TaNb4CN4 [I4mm] by SevenNet-l3i5 (machine-learned potential) → atomic volume 11 Å³/atom